A P-site vacancy in zinc-blende gallium(III) phosphide (F-43m) (charge -2, spin 1/2, about C2 symmetry, nucleus: P with 4 Ga at 2.36 to 2.39 Å, 6.39 Å from the atom with the most spin, mean of 2 alike) was studied in r²SCAN on HSE06 geometries (remark: this charge is never the stable one; the isotropic part lacks core polarization), where its ³¹P isotropic hyperfine interaction a_iso equals 68.1 MHz and its axial hyperfine parameter b of phosphorus-31 (with A∥ = a + 2b) equals 3.07 MHz.

Within PBE0-D3(BJ)//ωB97X-D3(BJ), the gas-phase reaction MoH2Cp2 + C6H5OH → MoH(OC6H5)Cp2 + H2 (second reactant: a molecular model of a phenolic hydroxyl; surface modeled: an oxidised carbon mask, or a resist) (remark: not checked against measurements) is found to have a molar reaction enthalpy ΔrH at T = 298 K of 11.3 kJ mol⁻¹.

Within r²SCAN with HSE06 band edges + a polaron self-interaction correction, La on the Ti site in rhombohedral barium titanium oxide (remark: this method missed its lab check on levels) is found to have a ZPL (e⁻ capture at q = 0) of 3.41 eV, a relaxation energy E_rel (electron capture, initial charge 0) of 1.18 eV, a mean phonon energy Eph for capture of an electron by the 0 charge state of 52 meV, a lower bound on the Huang–Rhys factor S for electron capture in charge state 0 of 22.6, a classical electron capture barrier for charge state 0 of 1.06 eV and a photoluminescence linewidth at 300 K for recombination of a conduction-band electron with the defect in charge state 0 of 0.67 eV.

Within PW6B95-D3(BJ)//ωB97X-D3(BJ), an intermediate of the gas-phase silylation Rh(C2H4)2(acac) + Si2H6 → Rh(C2H4)2(SiH3) + SiH3OC(CH3)(CHC(CH3)(O)) (singlet, whose only reacting bonds are the old Rh-O and the new Rh-Si; acac: acetylacetonate) (remark: not checked against measurements) is found to have a ΔH(298 K) relative to separated reactants of -47.1 kJ mol⁻¹.

Within LC-ωPBE-D3(BJ)/SMD//B3LYP-D4, the aqueous cleavage of the Si-B bond of Si(OH)3-BH3⁻ (a cluster model of boron-doped silicon) by water (model with 3 extra explicit waters, reacting directly in pure water without forming an adduct) (remark: this method missed its lab check) is found to have a Gibbs free energy of the product complex relative to the separated reactants at 25 °C of -81.2 kJ mol⁻¹.

Within r²SCAN ΔSCF on r²SCAN+rVV10 geometries, a Ru atom (bonded to 7 C, and to 2 Ru of the surface) of intact adsorbed tricarbonyl(1,3-cyclohexadiene)ruthenium on adsorbate-free Ru(0001) (surface coverage 0.99 nm⁻²) (remark: not checked against measurements; at best metastable, as a reacted form is lower; less sure for a transition metal in a compound) is found to have a core-level Ru 3d5/2 binding-energy shift (relative to Ru bonded to 7 C in gaseous Ru(chd)(CO)3, after adding the adsorbate-free surface's work function) of -1.76 eV, an initial-state part of the Ru 3d5/2 shift (relative to Ru bonded to 7 C in gaseous Ru(chd)(CO)3, after adding the adsorbate-free surface's work function) of 0.65 eV and a final-state (screening) part of the Ru 3d5/2 shift (relative to Ru bonded to 7 C in gaseous Ru(chd)(CO)3, after adding the adsorbate-free surface's work function) of -2.41 eV.

an isolated neutral N–Sb atom pair (Φ = V/VC, with VC the bare-nucleus Coulomb repulsion, lowest electronic state found) was studied in scalar-relativistic r²SCAN (remark: not checked against measurements), where its screening function χ at an internuclear separation of 0.15 Å equals 0.339, its screening function χ at an internuclear separation of 0.2 Å equals 0.263, its screening function χ at an internuclear separation of 0.25 Å equals 0.204, its screening function χ at an internuclear separation of 0.3 Å equals 0.160, its screening function χ at an internuclear separation of 0.35 Å equals 0.130 and its screening function χ at an internuclear separation of 0.4 Å equals 0.107.

Within PBEsol, w-AlN:Y with Y at 25% of cation sites (no applied stress, one SQS realization with cell contents Al₃₆Y₁₂N₄₈, uniformly poled (one domain)) (remark: not checked against measurements) is found to have a stress-form piezoelectric constant (e33) of 2.05 C m⁻², a stress-form piezoelectric constant (e31) of -0.79 C m⁻², a stress-form piezoelectric constant (e15) of -0.42 C m⁻² and a thin-film piezoelectric stress constant e31,f (clamped) of -1.80 C m⁻².